Calculated properties

H2 Mg1 (space group Fd-3m) by HSE06 hybrid DFT → calculated lowest direct bandgap 5.88 eV
TlAgF6 (space group P-1) by r2SCAN meta-GGA → calculated lowest direct bandgap 1.91 eV
Cu1 Li1 Mg1 S2 (space group P2/m) by r2SCANh → calculated lowest direct bandgap 2.97 eV, mass density 3.38 g/cm^3, energy relative to the most stable decomposition products 29 meV per atom
As1 Au3 Se3 (space group R3c) by HSE06 hybrid DFT → calculated lowest direct bandgap 1.91 eV
half-Heusler YPdSb (space group F-43m) by HSE06 hybrid DFT → calculated lowest direct bandgap 1.33 eV
Al1 K1 O8 S2 (space group P-3) by HSE06 hybrid DFT → calculated lowest direct bandgap 8.26 eV
Ag1 F1 Sr1 Te1 (space group P4/nmm) by HSE06 hybrid DFT → calculated lowest direct bandgap 2.19 eV, mass density 6.20 g/cm^3, energy relative to the most stable decomposition products -5 meV per atom
Ac1 Cu1 O1 S1 (space group P4/nmm) by HSE06 hybrid DFT → calculated lowest direct bandgap 2.82 eV
La1 Sb1 Te1 (space group Pnma) by HSE06 hybrid DFT → calculated lowest direct bandgap 0.82 eV
ZnInGaTe4 (space group I-4) by HSE06 hybrid DFT → calculated lowest direct bandgap 1.80 eV, mass density 5.54 g/cm^3
F2 Li1 Lu1 O1 (space group P21/c) by HSE06 hybrid DFT → calculated lowest direct bandgap 6.65 eV
Cr3 O8 Tl1 (space group C2/m) by r2SCAN+rVV10 → calculated lowest direct bandgap 1.56 eV
KCaSb (space group F-43m) by HSE06 hybrid DFT → calculated lowest direct bandgap 2.25 eV
Li2 Mn1 S2 (space group Ibam) by r2SCAN meta-GGA → calculated lowest direct bandgap 2.73 eV
Cr1 N2 Na1 (space group R-3m) by HSE06 hybrid DFT → calculated lowest direct bandgap 0.69 eV
Cl2 Co2 O5 Sr3 (space group Ccce) by r2SCAN+U → calculated lowest direct bandgap 1.84 eV
Sr2FeCrO5 (space group Ima2) by r2SCAN+U → calculated lowest direct bandgap 1.77 eV
LiAlV4O6 (space group P2/m) by r2SCAN+U → calculated lowest direct bandgap 2.43 eV
Co1 Cs2 F6 Pd1 (space group P4/mmm) by r2SCAN+U → calculated lowest direct bandgap 1.98 eV
LaRhTe (space group F-43m) by r2SCAN meta-GGA → calculated lowest direct bandgap 1.17 eV
K3 Sb1 Se4 (space group R3c) by HSEsol → calculated lowest direct bandgap 2.48 eV, calculated SOC-corrected band gap 2.42 eV, mass density 3.62 g/cm^3, energy relative to the most stable decomposition products -29 meV per atom
Au1 Cl3 Rb1 (space group C2/m) by HSE06 hybrid DFT → calculated lowest direct bandgap 2.04 eV, calculated SOC-corrected band gap 1.88 eV
Zn2GaPN4 (space group I-4) by r2SCANh → calculated lowest direct bandgap 4.25 eV, mass density 5.66 g/cm^3, energy relative to the most stable decomposition products 14 meV per atom
Cl5 H4 K1 (space group I41md) by HSE06 hybrid DFT → calculated lowest direct bandgap 7.06 eV